DFT results

According to r²SCAN, tetragonal cadmium tin diphosphide in P-4m2 has a V/N of 25.5 Å³ per atom.